First-principles data

DFT-HSE06 predicts that half-Heusler BiMgLi has an E$_{form}$ of -0.53 eV atom⁻¹.
DFT-r2SCAN predicts that NiLaGeH (No. 129) has a plasma energy ħω_p (r2SCAN) of 4.07 eV, a r2SCAN square-wire resistivity ρ (w = 8 nm, T = 300 K) of 47.9 uOhm cm, a Ziman resistivity ρ$_e$-ph at T = 77 K (r²SCAN) of 8.74 uOhm cm, a r2SCAN phonon-limited TCR at room temperature of 0.36 % per K, a Drude relaxation time at room temperature of 6.4 fs and a ρ$_{max}$/ρ$_{min}$ over crystal directions in r2SCAN of 2.17.
r²SCAN, of the electrons alone, at long wavelengths gives SnLa$_2$S$_4$ (No. 9) a double refraction of 0.029 and a refractive index of 2.904.
phonons alone in PBEsol, at 300 K predicts that Ag$_5$CaP (No. 129) has an electron λ$_{mfp}$(300 K) of 42.2 nm.